First-principles data

| Crystal | Space group | Theory | Remark | Bulk modulus [GPa] |
|---|---|---|---|---|
| Cu3VS2Te2 | Cmm2 | DFT-PBEsol | - | 44 |
| cubic CaYCuGa | F-43m | DFT-HSE06 | - | 54 |
| tetragonal ordered Ti3Mo1.5W0.5Al | I4mm | EAM (force field) | doubtful: it relaxed to a cell whose proportions differ from the given one's by over 8% | 137 |
| orthorhombic BaAu2GeSe4 | I222 | PET-MAD-S 1.6 (machine-learned potential) | - | 33 |